First-principles data

[PW91] beta-iron monoboride (001) surface, 9.9 Å slab: density of electronic states g(E) within roughly 0.2 eV on either side of the Fermi level = 0.659 states/eV per atom, spin polarization ratio near the Fermi energy = -46.49 %, highest spin moment of any atom = 2.214 μB
[BLYP] L11 CuNi (11-20) surface, 7.4 Å slab: electron work function = 4.0 eV
[PBE+D3(BJ)] chalcopyrite cadmium germanium arsenide (110) surface in I-42d, #122, 8.4 Å slab (remark: doubtful: it includes the strain energy of another functional's geometry): surface energy γ = 0.7 J/m2
[PBEsol] NiCoFe2B2 in Fmm2, #42, neutral Co monovacancy (VCo), 36 atoms per supercell: mean outward displacement of first-shell atoms from the defect site = -0.041 Å, largest displacement of a host atom = 0.124 Å
[LDA+SOC] AlB2-type yttrium diboride: theoretical energy band gap = 0.0 eV; vs observed: band gap = 0 eV (metallic, no gap)
[rev-vdW-DF2] Ge2SbAlSe5 in P3m1, #156, isolated sheet, 2 ML (remark: doubtful): electron work function = 4.3 eV
[MS2] NbTa3C4 in P-6m2, #187, neutral Ta monovacancy (VTa) (site 2 of 2), 32 atoms per supercell (remark: doubtful): density of electronic states g(E) within roughly 0.4 eV on either side of the Fermi level = 0.292 states/eV per atom
[PBE0] SiGe in R-3m, #166: theoretical max. energy gap near EF = 1.790 eV, theoretical occupied-unoccupied gap = 1.790 eV; vs observed: Si0.5Ge0.5 (alloy, amorphous): optical gap = 1.43 eV (film, hydrogenated a-Si,Ge:H, about 50 at.% Ge, magnetron sputtered, Tauc plot)
[PBEsol] Co3Ge2 in P-6m2, #187: cell volume per atom = 13 Å³/atom
[MACE-MPA-0 (machine-learned potential)] TiNbCoRu in Imma: polycrystalline shear modulus in the Voigt-Reuss-Hill approximation = 36.58 GPa, Hill-averaged Young's modulus = 103.3 GPa, highest Gamma-point phonon wavenumber of the calculated cell = 233.9 cm⁻¹
[PBE+D3(BJ)] MoSeTe in Pm, #6, Sb on the Mo site (SbMo) (next to 2 Mo, 2 Se and 4 Te), with 12.5% antimony: unit-cell edge length a = 6.162 Å, cell length b = 3.382 Å, c lattice constant = 13.24 Å, average distance from the dopant site to its 8 nearest neighbors = 2.929 Å, ΔV/V (per-atom volumes) = 2.734 %
[AM05] TiSi, (010) film, about 7 Å thick, with Cu for the outermost Si: net magnetization = 0.0 μB per atom
[PW91] Sb2SeTe2 in R3m, #160, isolated sheet, 2 ML: harmonic mean of the directional hole effective masses = 0.237 m₀
[r²SCAN] Li2FCl in P3m1, #156: theoretical energy band gap = 5.9 eV
[PBEsol] Mo2W (010) surface in Fmmm, #69, 6.7 Å slab: average nearest-neighbor distance ⟨dNN⟩ = 2.656 Å, vertical distance between the film's topmost and bottommost nuclei = 4.298 Å, minimum distance between any two atoms = 2.654 Å
[PBE] C15 Ir2Sc in Fd-3m, #227, Pt on the Ir site (PtIr), with 25% platinum: density of electronic states g(E) within roughly 0.4 eV on either side of the Fermi level = 0.847 states/eV per atom
[PBE] Al4GaAs5 (100) surface in Imm2, #44, 8.1 Å slab: surface energy γ = 0.7 J/m2
[PBEsol+D3] gray tin (tin), (111) surface, 3.8 Å slab, dangling bonds saturated with H: valence band maximum below the vacuum level = 4.8 eV
[PBE] Zn3CdMg2O6 in P3m1, #156, F on the O site (FO) (site 3 of 6), substituted fraction x = 1/18: energy of substitution = -0.3 eV
[mBJ] GeC7 in P-43m, #215, neutral C monovacancy (VC) (next to 3 C and 1 Ge), 64 atoms per supercell: theoretical max. energy gap near EF = 1.975 eV, theoretical occupied-unoccupied gap = 0.146 eV
[LAK] B2 rubidium chloride (110) surface, 13.7 Å slab: valence band maximum below the vacuum level = 5.9 eV
[MACE-MPA-0 (machine-learned potential)] Pb3NiP4 in I-42m, #121: lowest q = 0 optical phonon frequency ν_opt (minus sign if imaginary) = 41.49 cm⁻¹
[PBE+D3(BJ)] HfSSe in P21/m, #11, isolated sheet, 3 ML: electron effective mass m* = 0.38 m₀
[r2SCAN+D4] GaInAs2 (11-20) surface in P3m1, #156, 4.2 Å slab: valence band maximum below the vacuum level = 5.7 eV